Calculated properties

BeCo on AlGaN2(0001) / r2SCAN with HSE06 band edges (remark: this method failed its lab check) / n-type Schottky barrier height: 1.83 eV / p-type Schottky barrier height: 2.36 eV
MoSi₂–diamond (001) interface / r2SCAN meta-GGA / interface energy: 4.20 J m-2
interface between crystalline Cu₃Pd and amorphous Al₂O₃, interfacial oxygen 4.5 nm⁻² / r2SCAN meta-GGA (remark: a learned potential made the glass; this method failed its lab check) / effective work function of the metal on the dielectric: 6.125 eV
Pnma TiSi(001) on P21/c HfO2(10-1) / r2SCAN+rVV10 with HSE06 band edges (remark: this method failed a lab check: a barrier's change between two metals on one substrate) / n-type Schottky barrier height: 1.45 eV / p-type Schottky barrier height: 4.21 eV
film of chalcopyrite CuAlTe₂ (001) on chalcopyrite ZnSnSb₂ (100) / r2SCAN+rVV10 (remark: not checked against measurements) / VBO (CuAlTe₂ − ZnSnSb₂): -0.12 eV / CBO (CuAlTe₂ − ZnSnSb₂): 1.39 eV
MoIr on AlN(10-10) / r2SCAN with HSE06 band edges (remark: this method failed its lab check) / n-type Schottky barrier height: 2.87 eV / p-type Schottky barrier height: 2.74 eV
hexagonal Re (101̄1)/orthorhombic TiP₂S₆ (100) interface / r2SCAN+rVV10 / smallest cross-interface atomic separation: 2.26 Å / interface dipole potential step ΔV: -0.18 eV
interface between crystalline W₃Nb and amorphous Al₂O₃, interfacial oxygen 7 nm⁻² / r2SCAN meta-GGA (remark: a learned potential made the glass; this method failed its lab check) / effective work function of the metal on the dielectric: 4.653 eV
tetragonal NbPd₃ (001)/orthorhombic Na₂S₅ (011) interface / r2SCAN+rVV10 (remark: this method failed a lab check: work of separation) / work of interfacial separation: 3.51 J m-2
Tb–GaSb (001) interface / r2SCAN meta-GGA / interface energy: -2.83 J m-2
film of Ca (111) on bixbyite-structured In₂O₃ (110) / r2SCAN+rVV10 with HSE06 band edges (remark: the interface didn't stay intact) / n-type Schottky barrier height: -0.82 eV
junction between In₀.₄₃₇₅Al₀.₄₃₇₅Ga₀.₁₂₅As₀.₀₆₂₅Sb₀.₉₃₇₅ and GaSb (substrate: GaSb(001)) / HSE06 with spin–orbit coupling / CBO (GaSb − In₀.₄₃₇₅Al₀.₄₃₇₅Ga₀.₁₂₅As₀.₀₆₂₅Sb₀.₉₃₇₅): -0.257 eV / VBO (In₀.₄₃₇₅Al₀.₄₃₇₅Ga₀.₁₂₅As₀.₀₆₂₅Sb₀.₉₃₇₅ − GaSb): -0.102 eV / calculated energy gap of In₀.₄₃₇₅Al₀.₄₃₇₅Ga₀.₁₂₅As₀.₀₆₂₅Sb₀.₉₃₇₅: 0.949 eV / calculated energy gap of GaSb: 0.589 eV
P4/nmm LaOCl(001) on P42/mnm ZnSb2O6(100) / r2SCAN+rVV10 with HSE06 band edges / VBO (LaOCl − ZnSb₂O₆): 1.03 eV / CBO (LaOCl − ZnSb₂O₆): 3.82 eV
film of Pd (111) on rutile-structured TiO₂ (101) / r2SCAN+rVV10 with HSE06 band edges / n-type Schottky barrier height: 0.82 eV; vs expt.: Pd on TiO2: Schottky barrier for electrons = 0.67 eV (initial value in air, before hydrogen exposure)
P impurity on a mixed (Ge,Si) site at the interface between PtSi(110) and Si₀.₅Ge₀.₅(111), 1.25×10¹⁴/cm² / HSE06 hybrid DFT (remark: the reference site may not be converged; a lone dopant may differ; an idealized interface; the same calculation in r2SCAN failed its lab check) / interfacial segregation energy relative to bulk Si₀.₅Ge₀.₅: -1.24 eV / interfacial segregation energy relative to bulk PtSi: -1.99 eV / impurity transfer energy from bulk Si₀.₅Ge₀.₅ to bulk PtSi: 0.75 eV
film of Tl (0001) on polar orthorhombic hafnia-structured HfO₂ (100) / r2SCAN+rVV10 with HSE06 band edges / n-type Schottky barrier height: 1.46 eV